Formula, Symmetry, Method, Remark, Calculated energy gap [eV]
triclinic Pr₂RhNpO₈, P1̄, HSE, 4f levels left out, 1.6
trigonal ordered Na₀.₅Li₀.₅TaS₂, P3̄m1, HSE, -, 1.1
trigonal AgScTe₂, P3̄m1, GW (G₀W₀@r2SCAN), -, 1.1
triclinic InSn₅, P1̄, r²SCAN, -, 0.0
tetragonal UNp₃N₄, I4/mmm, HSE, -, 0.0
orthorhombic RbY(SeO₃)₂, Pnma, HSE, -, 5.7
Cs2RbBi2Br9, P321, HSE, -, 3.2
monoclinic Li₃Ni₄SbO₈, C2/m, r2SCAN+U, -, 2.3
CrTi2Se4, C2/m, HSE, -, 0.0
rhombohedral MgB, R3̄m, r²SCAN, -, 0.0
monoclinic Pb₂CeF₈, C2/m, HSE, -, 2.6
orthorhombic Cd₂RhO₄, Pbam, HSE, -, 0.8
orthorhombic FrAg₄Cl₇, Immm, HSE, -, 0.0
C23H40N2O5, P1, HSE, -, 4.9
triclinic C₄H₁₃N₃NiO₆V₂, P1̄, HSE, -, 3.0
BaNiSb, P213, r2SCAN+rVV10, -, 0.0
rhombohedral SrEu₂(AsO₄)₂, R3̄m, HSE, -, 2.4
Mg2PdPt, Cmmm, r²SCAN, -, 0.0
double perovskite Ba₂LaIrO₆, R3̄, HSE, -, 1.0
monoclinic Rb₃Ac₂BiSe₆, C2/m, HSE, -, 3.5
tetragonal Pt₅AgZn₄, P4/mmm, r²SCAN, -, 0.0
cubic Cu₃Pt₄O₁₂, Im3̄, HSE, -, 0.0
RhH2F6, C2/c, HSE, -, 2.5
rhombohedral CsTl₂GaF₆, R3̄m, HSE, -, 5.8